crystal; case; theory; remark; isotropic hyperfine coupling a_iso of gallium-69 [MHz]; smallest-magnitude ⁶⁹Ga A-tensor principal value [MHz]; intermediate-magnitude ⁶⁹Ga A-tensor principal component [MHz]; principal value of A(⁶⁹Ga) with the largest magnitude [MHz]
gallium zinc oxide (amorphous, 1 Ga per 1 Zn); "Ga atom (neighbours O at 1.84, 1.85, 1.89 and 1.92 Å; nearest metal Ga at 3.14 Å; 4.67 Å from the defect) at an O vacancy (charge +1; the missing O was bonded to 2 Ga and 1 Zn; nearest metals Ga at 1.9 Å, Zn at 1.9 Å, Ga at 2.5 Å, Zn at 3.0 Å and Ga at 3.4 Å)"; HSE06 on r2SCAN geometries; "not checked against measurements; a learned potential made the glass; this method's Ga and In couplings were 30 to 70% too small in two measured radicals; the isotropic part lacks core polarization; this form is never the stable one in HSE06"; 22.8; 20.9; 20.9; 26.6